Na substituting for Si in SiO2 (P6322) (1 in 12) was studied in PBEsol (remark: doubtful: the cell's symmetry or starting geometry may have kept it from a lower structure), where its substitution energy equals 11.6 eV.

Nb substituting for W in V3W (P4/mmm) (1 in 8) was studied in PBEsol, where its substitution energy equals 0.4 eV.

Within r2SCAN, Cd substituting for In (site 2 of 3) in Hf6In5Sb (Cmmm) (1 in 15) is found to have a substitution energy of 0.4 eV.

A silicon-for-aluminum substitution in Ni5Al2Ge (C2/m) (substituted fraction x = 1/8) was studied in r2SCAN+rVV10 (remark: doubtful: it includes the strain energy of another functional's geometry), where its substitution energy equals 0.1 eV.

Within PET-OMat-S (machine-learned potential), an iridium-for-platinum substitution (site 1 of 3) in BaPt2P3 (P2_1/c) (substituted fraction x = 1/8) is found to have a substitution energy of 0.5 eV.

Within PBEsol, a vanadium-for-tantalum substitution in CrB-type TaB (substituted fraction x = 1/14) is found to have a substitution energy of 0.3 eV.

A gallium-for-boron substitution (site 1 of 3) in BaYB12 (P4/mmm) (substituted fraction x = 1/24) was studied in PBEsol, where its substitution energy equals 2.5 eV.

Within optB86b-vdW, Se substituting for S (3-fold site) in Mo3S4 (R-3) (1 in 16) (remark: doubtful: it includes the strain energy of another functional's geometry) is found to have a substitution energy of 0.4 eV.

Within r2SCAN+SOC, a bismuth-for-silicon substitution (next to 4 C) in Si2C (I-4m2) (substituted fraction x = 1/20) is found to have a substitution energy of 4.4 eV.

Within r2SCAN, Cd substituting for Ga (8-fold site) in Co5Ga3 (Cmmm) (1 in 12) is found to have a substitution energy of 1.8 eV.

A zinc-for-indium substitution (4-fold site) in In2Te3 (P1) (substituted fraction x = 1/14) was studied in LDA (remark: doubtful: it includes the strain energy of another functional's geometry), where its substitution energy equals 0.4 eV.

Within PBEsol, a tungsten-for-germanium substitution in chalcopyrite-type ZnGeP2 (substituted fraction x = 1/10) is found to have a substitution energy of 2.0 eV.

Within AM05, a manganese-for-ruthenium substitution in Hf2RuSi2 (C2/m) (substituted fraction x = 1/6) (remark: doubtful: it includes the strain energy of another functional's geometry) is found to have a substitution energy of 0.5 eV.

A lead-for-indium substitution in Ba2In2O5 (C2/m) (substituted fraction x = 1/8) was studied in LDA (remark: doubtful: it includes the strain energy of another functional's geometry), where its substitution energy equals 2.0 eV.

Within MS1, an oxygen-for-chlorine substitution in Rb2AgCoCl6 (Fm-3m) (substituted fraction x = 1/24) (remark: doubtful: it includes the strain energy of another functional's geometry) is found to have a substitution energy of 2.1 eV.

A phosphorus-for-tellurium substitution in hexagonal PdTe (substituted fraction x = 1/16) was studied in HSE06, where its substitution energy equals 0.7 eV.

An iodine-for-selenium substitution in ordered BeSe0.5Te0.5 (I-42d) (substituted fraction x = 1/16) was studied in vdW-DF3-opt1 (remark: doubtful), where its substitution energy equals 2.3 eV.

Within PET-OMat-S (machine-learned potential), a silicon-for-ruthenium substitution in B20 RuGe (substituted fraction x = 1/16) is found to have a substitution energy of 1.1 eV.

Within PET-OMat-S (machine-learned potential), Ge substituting for Sb (site 1 of 4) in Al7P2AsSb4 (R3m) (1 in 16) is found to have a substitution energy of 0.6 eV.

A tellurium-for-selenium substitution in Hf6CoSe2 (P31m) (substituted fraction x = 1/6) was studied in r2SCAN+rVV10, where its substitution energy equals 0.9 eV.

Sn substituting for Nb in NbAu2 (P6/mmm) (1 in 9) was studied in HSE06 (remark: doubtful), where its substitution energy equals 1.4 eV.

Within rVV10, an arsenic-for-antimony substitution in Sn2Sb2Se5 (P-3m1) (substituted fraction x = 1/8) is found to have a substitution energy of 0.5 eV.

Within HSE06, Li substituting for Zn (site 1 of 5) in Mg3Zn5Se4Te4 (Pm) (1 in 10) (remark: doubtful: it includes the strain energy of another functional's geometry) is found to have a substitution energy of 0.4 eV.

A vanadium-for-lead substitution in rock-salt PbSe (substituted fraction x = 1/16) was studied in r2SCAN+rVV10 (remark: doubtful: it includes the strain energy of another functional's geometry), where its substitution energy equals 0.2 eV.

Within r2SCAN, Zn substituting for In (next to 4 As) in In3Ga3As5Sb (Pmm2) (1 in 6) (remark: doubtful) is found to have a substitution energy of 0.5 eV.

A chlorine-for-selenium substitution (next to 3 Pb and 3 Sn) in Pb2SnS2Se (P1) (substituted fraction x = 1/6) was studied in r2SCAN+rVV10+SOC (remark: doubtful: it includes the strain energy of another functional's geometry), where its substitution energy equals -0.5 eV.

Re substituting for Nb in WNbS4 (P-6m2) (1 in 4) was studied in SevenNet-l3i5 (machine-learned potential) (remark: doubtful: it includes the strain energy of another functional's geometry), where its substitution energy equals 1.6 eV.

Au substituting for Al in Al2O3 (Pbcn) (1 in 16) was studied in PBEsol, where its substitution energy equals 9.8 eV.

A zinc-for-platinum substitution in PtAg3 (Pm-3m) (substituted fraction x = 1/8) was studied in r2SCAN+rVV10, where its substitution energy equals -0.2 eV.

A sodium-for-strontium substitution (next to 4 P and 3 Pt) in Sr4Pt3P (Pmm2) (substituted fraction x = 1/16) was studied in GAM (remark: doubtful: it includes the strain energy of another functional's geometry), where its substitution energy equals 0.5 eV.

A zirconium-for-titanium substitution (site 2 of 2) in Ti3GaO (Cmcm) (substituted fraction x = 1/18) was studied in HSE06, where its substitution energy equals 0.3 eV.

A silicon-for-germanium substitution (site 3 of 5) in SnGe11 (P31m) (substituted fraction x = 1/66) was studied in PBEsol, where its substitution energy equals 0.1 eV.